First-principles data

Crystal & System & Theory & Remark & C_Q(¹⁷O) [MHz] \\
\hline
amorphous InGaZnO4 (cooled at 270 K/ps) & O atom (bonded to 3 Ga at 1.86 to 1.93 Å), defect-free, quenched sample 5 & r2SCAN with semicore states & such values missed their lab check; a learned potential made the glass & 6.44 \\